[DFT-r2SCAN] Li at the Cu(111)/TiN(111) coincidence interface with N-terminated TiN, solute occupying the most open Cu site, one per 0.66 nm², surface cells matched 4:3, rotated by 30°, TiN strained -2.4% and -2.4% (remark: not checked against measurements; an idealized interface, with no sites tried inside the TiN): solute segregation energy, referenced to a substitutional site in bulk Cu (negative values favour segregation) = -0.03 eV
[DFT-r2SCAN] Si at the coincidence interface of Cu(111) with Ta-terminated rock-salt TaN(111), substituting on the most open Cu site, one solute atom per 0.72 nm², matched at 13:9 surface cells, rotated by 13.9°, TaN strained by -2.3% and -2.3% (remark: not checked against measurements; an idealized interface, with no sites tried inside the TaN; the partner has distorted): solute segregation energy, referenced to a substitutional site in bulk Cu (negative values favour segregation) = -0.40 eV
[DFT-r2SCAN] grain-boundary Ni in fcc Cu (Σ27 symmetric tilt, (115) plane, [1-10] axis), solute swapped for a Cu atom 0.7 Å from the plane of the boundary, one per 1.00 nm² of boundary area (remark: this method missed its lab check): solute segregation energy, referenced to a substitutional site in bulk Cu (negative values favour segregation) = 0.01 eV
[DFT-r2SCAN] Br impurity at the coincidence interface of (111)-oriented Cu and (0001)-oriented Ru, one solute per 0.72 nm² of interface, lattice-matched at 13:12 surface cells with a 16.1° twist, mismatch strain of -2.7% and -2.7% taken up by Ru (remark: not checked against measurements; an idealized interface, with no sites tried inside the Ru): E_seg at the most favorable segregation site, relative to a substitutional site in bulk Cu (negative if bound) = -0.43 eV
[DFT-r2SCAN] Zn segregated to the coincidence interface between Cu(111) and Al-terminated wurtzite AlN(0001), solute occupying the most compressed Cu site, one per 0.72 nm², surface cells matched 13:9, rotated by 13.9°, AlN strained -2.2% and -2.2% (remark: not checked against measurements; an idealized interface, with no sites tried inside the AlN): solute segregation energy, referenced to a substitutional site in bulk Cu (negative values favour segregation) = 0.05 eV
[DFT-r2SCAN] Ag impurity at the coincidence interface of (111)-oriented Cu and (110)-oriented Mo, solute on the most compressed Cu position, 1 solute per 1.11 nm² of interface area, 10:8 surface unit-cell matching, 5.3° relative rotation, Mo strains 0.3% and -1.7% (remark: not checked against measurements; an idealized interface, with no sites tried inside the Mo): solute segregation energy, referenced to a substitutional site in bulk Cu (negative values favour segregation) = -0.01 eV
[DFT-r2SCAN] Ga at the coincidence interface of Cu(111) with O-terminated α-quartz SiO2(0001), most stable interstitial site, one solute atom per 0.66 nm², matched at 4:1 surface cells, rotated by 0°, SiO2 strained by 2.8% and 2.8% (remark: not checked against measurements; an idealized interface, with no sites tried inside the SiO2): solute segregation energy, referenced to a substitutional site in bulk Cu (negative values favour segregation) = -0.03 eV